DFT results

1. unsupported (001) nanosheet comprising 8 cationic layers of orthorhombic Pca21-ZrO2, polar axis along c, 2 × (O → 2 F) per face per 27 Å² cell, face polarity as cut: r²SCAN+rVV10 (remark: not checked against measurements; the film left that phase as it relaxed, and what it became depends on the search) effective CN in cation plane 1, counted from the surface toward which the polarization points 6.9, effective CN in cation plane 2, counted from the surface toward which the polarization points 6.7, effective CN in cation plane 3, counted from the surface toward which the polarization points 6.7, effective CN in cation plane 4, counted from the surface toward which the polarization points 6.7, effective CN in cation plane 5, counted from the surface toward which the polarization points 6.7, effective CN in cation plane 6, counted from the surface toward which the polarization points 6.7
2. T-phase (P42/nmc) Hf0.5Zr0.5O2 (001) film with 6 layers of metal ions and vacuum on both sides, indexed with a = 3.6 Å, b = 3.6 Å, c = 5.2 Å, alternating Hf/Zr layers, coverage of 1 HCl per 26 Å² surface cell on each side: r²SCAN+rVV10 (remark: not checked against measurements; the film left that phase as it relaxed, and what it became depends on the search) effective coordination number in cation layer 1 from the surface, averaged over both faces 5.4, effective coordination number in cation layer 2 from the surface, averaged over both faces 6.6, effective coordination number in cation layer 3 from the surface, averaged over both faces 6.6
3. unsupported (100) nanosheet comprising 6 cationic layers of orthorhombic Pca21-HfO2, polar axis [001], replacements of 3 O by 2 N, 1 per side per 25 Å² cell: r²SCAN+rVV10 (remark: not checked against measurements) effective coordination number in cation layer 1 from the surface, averaged over both faces 4.9, effective coordination number in cation layer 2 from the surface, averaged over both faces 5.8, effective coordination number in cation layer 3 from the surface, averaged over both faces 6.9